Simulation summary

ZnCd3STe3 (Cm)
functional: Stillinger-Weber (force field)
incompressibility: 51 GPa

AgPt2Zn (Pmm2)
functional: WC
DOS near EF (about ±0.2 eV): 0.398 states/eV per atom
Fermi-surface average of vF: 6.511 10⁵ m/s